[LAK] KNaCdSnS4 (space group I-4, tetragonal): hole effective mass (harmonic mean over directions) = 0.999 m₀
[GGA-PBEsol] CaZrSeO6 (space group P312, trigonal), ε_biax = +1.6% in the (11-20) plane (remark: doubtful): hole effective mass (harmonic mean over directions) = 5.781 m₀
[LDA] Zn2HgP6F6 (space group C2/m, monoclinic): hole effective mass (harmonic mean over directions) = 2.229 m₀
[LDA] monoclinic Y2O3 (space group C2/m), at 20 GPa: hole effective mass (harmonic mean over directions) = 1.916 m₀
[GGA-PBEsol] LuAlH6 (space group R-3m), at 8 GPa: hole effective mass (harmonic mean over directions) = 0.348 m₀
[GGA-PBEsol] Ba2SnTeS6 (space group Pmn21, orthorhombic): hole effective mass (harmonic mean over directions) = 0.854 m₀
[AM05] SrO6Br2 (space group C2/c, monoclinic), keeping the BaO6Br2 lattice (remark: doubtful): hole effective mass (harmonic mean over directions) = 3.711 m₀
[r²SCAN] CsNa2SbSe4 (space group I-42m, tetragonal), uniaxial ε_[100] = +1.6%, ε_⊥ = 0: hole effective mass (harmonic mean over directions) = 1.700 m₀, E_strained − E_unstrained = 0.887 meV atom⁻¹, σ (uniaxial, tension positive) = 0.587 GPa
[WC] Ta2O5 (space group C2/m, monoclinic), ε_biax = -0.75% in the (010) plane: hole effective mass (harmonic mean over directions) = 1.242 m₀
[TASK] K2CdCl2Br2 (space group I4/mmm, tetragonal) (remark: doubtful): hole effective mass (harmonic mean over directions) = 1.861 m₀
[rVV10] C23H11F5Se2S2 (space group P-1) (remark: doubtful): hole effective mass (harmonic mean over directions) = 4.918 m₀
[r²SCAN] RbY2TlSe4 (space group P-6m2, hexagonal): hole effective mass (harmonic mean over directions) = 0.748 m₀
[GGA-PBEsol] BaPbHf2O6 (space group Pmm2, orthorhombic), sheared by +2.25% between the [001] and [010] axes (remark: doubtful): hole effective mass (harmonic mean over directions) = 1.586 m₀
[r²SCAN+D3(BJ)] beta-TeO2, pressure: 4 GPa (remark: doubtful): hole effective mass (harmonic mean over directions) = 0.739 m₀
[GGA-PBEsol] MgGeO3 (space group R3, rhombohedral) (remark: doubtful): hole effective mass (harmonic mean over directions) = 2.333 m₀
[TASK] Ag2AlBiO4 (space group P2/m, monoclinic) (remark: doubtful): hole effective mass (harmonic mean over directions) = 0.910 m₀